Formula, Functional, Remark, Result
an interstitial N2 molecule in amorphous In-Ga-Zn oxide (In:Ga:Zn = 1:1:4), r²SCAN, a learned potential made the glass; not checked against measurements; a lower hop is often missed; one hop doesn't show how mobile it is, standard deviation across sites adjoining voids of the lowest barrier height ΔE‡ for one-step relocation of N2 (net charge 0) 0.64 eV
O2_i molecule in a-In-Ga-Zn-O at an In:Ga:Zn atomic ratio of 3:2:1, HSE06 (relaxed in HSE06), a learned potential made the glass; not checked against measurements; it may sooner change its charge at most sites; a lower hop is often missed; one hop doesn't show how mobile it is; the sites that gave a value needn't be typical, standard deviation across sites adjoining voids of the lowest barrier height ΔE‡ for one-step relocation of O2 (net charge 0) 0.30 eV
an interstitial N2 molecule in amorphous InGaZnO4, r²SCAN, a learned potential made the glass; not checked against measurements; a lower hop is often missed; one hop doesn't show how mobile it is, standard deviation across sites adjoining voids of the lowest barrier height ΔE‡ for one-step relocation of N2 (net charge 0) 0.80 eV